First-principles data

When LaSeS (P4/nmm) is calculated with r2SCAN meta-GGA, the energy of formation is -2.07 eV per atom.

When La6AgAl2 (Immm) is calculated with r2SCAN meta-GGA, the energy of formation is -0.20 eV per atom.

We ran r2SCAN meta-GGA on Pt₂Rh₉Fe (P4/mmm) and found that its energy of formation is -0.05 eV per atom.

When Rb2Li2PuO4 (C2/m) is calculated with r2SCAN meta-GGA, the energy of formation is -2.33 eV per atom.